Calculated properties

Task: estimate the DFT-PBEsol result for YTi2Ni9 (R-3m).
Answer: density of states within about 0.4 eV of the Fermi level 1.122 states/eV per atom, shear modulus (Hill average) 78.20 GPa, Young's modulus (Hill average) 206.2 GPa, elastic constant C11 305.9 GPa, elastic constant C12 140.3 GPa and elastic constant C13 118.5 GPa

Task: estimate the DFT-PBEsol result for the Sb<sub>Ca</sub> defect (site 2 of 3) in SrCa<sub>3</sub>Hf<sub>4</sub>O<sub>12</sub> (Pm, #6) (1 of 6 replaced).
Answer: net spin moment of the cell 1 μB and largest spin moment on one atom 0.181 μB

Task: estimate the DFT-r2SCAN result for TaNb<sub>3</sub>Au<sub>2</sub> (Imma, #74).
Answer: density of states within about 0.4 eV of the Fermi level 0.722 states/eV per atom and energy of mixing from Nb2Au and Ta2Au in the P4/nmm structure 1.805 meV/atom

Q: What does DFT (LDA) give for the Mn<sub>Pb</sub> defect in PbO<sub>2</sub> (Pnma, #62) (1 of 8 replaced)?
A: The density of states within about 0.4 eV of the Fermi level is 0.133 states/eV per atom, the spin polarisation near the Fermi level is 77.71 %, the net spin moment of the cell is 2.764 μB and the largest spin moment on one atom is 2.306 μB.

Task: estimate the DFT (LDA) result for the Ga<sub>Ru</sub> defect in Ru<sub>2</sub>B<sub>3</sub> (P6<sub>3</sub>/mmc, #194) (25% Ga substitution).
Answer: density of states within about 0.4 eV of the Fermi level 0.443 states/eV per atom

Q: What does DFT-HSE06 give for the neutral v<sub>As</sub> defect (site 2 of 2) in Sr<sub>8</sub>AuAs<sub>5</sub> (I-4, #82) (28-atom cell, chemical potentials of the pure elements) (remark: doubtful: it includes the strain energy of another functional's geometry)?
A: The defect formation energy is 3.33 eV.

Task: estimate the HSE06+D3 result for a sheet of HfTe5 (Cm) (2 layers).
Answer: cleavage energy 0.24 J/m2

Q: What does DFT-HSE06 give for the (11-20) surface of GaSiO3 (P-31m) (4.7 Å film) (remark: doubtful: the cells may differ in a second way, such as a distortion that only some of them made, so their differences needn't come from the stated change)?
A: The calculated band gap is 4.81 eV.

Task: estimate the PET-OMAD-S (machine-learned potential) result for the Ti<sub>Hf</sub> defect in HfTaC<sub>2</sub> (R-3m, #166) (1 of 7 replaced).
Answer: substitution energy 0.26 eV

Q: What does DFT-HSE06 give for the (10-10) surface of ScPd6Sn2 (P-62m) (6.5 Å film) (remark: doubtful: it includes the strain energy of another functional's geometry)?
A: The surface energy is 1.20 J/m2.

Task: estimate the DFT-r2SCAN result for the (110) surface of InGaNAs (Pmc21) (13.2 Å film).
Answer: calculated smallest direct gap 0.790 eV

Task: estimate the PET-MAD-S 1.6 (machine-learned potential) result for Ag substituting for Pd (next to 2 Ga, 8 Pd and 2 Zr) in ZrPd6Ga (P4/mmm) (1 in 24).
Answer: substitution energy 0.83 eV